Calculated properties

| formula | case | theory | remark | Ru 3d5/2 core-level binding energy (CLBE, Fermi-level reference, aligned to one measured peak) [eV] | ΔBE(Ru 3d5/2) vs. the substrate peak [eV] | Ru 3d5/2 XPS shift due to initial-state effects, measured from the substrate's own peak [eV] | final-state relaxation term in BE(Ru 3d5/2) − BE(substrate Ru 3d5/2) [eV] |
|---|---|---|---|---|---|---|---|
| bare Ru(0001) surface | surface Ru atom (bonded to 9 Ru, and to O of the adsorbate; level with the adsorbate-free surface's top heavy atom; one of 3 alike) beside intact adsorbed Si(OEt)4, coverage 0.99 × 10¹⁴ cm⁻² | r2SCAN ΔSCF on r2SCAN+rVV10 geometries | its lab check passed, but had no case like this | 279.76 | -0.24 | -0.18 | -0.06 |